First-principles data

r²SCAN+rVV10 gives Ca4Te3S in P-43m a ΔH_f of -1.7 eV per atom. HSEsol gives K16TlBi7Cl40 in Cm a ΔH_f of -1.6 eV per atom.